Calculated properties

formula & symmetry & theory & remark & energy of mixing from Ga6P5Sb and Ga6As5Sb in the Cm structure [meV/atom] \\
\hline
Ga$_6$AsP$_4$Sb & P1 & SOGGA & doubtful: it includes the strain energy of another functional's geometry & -0.694 \\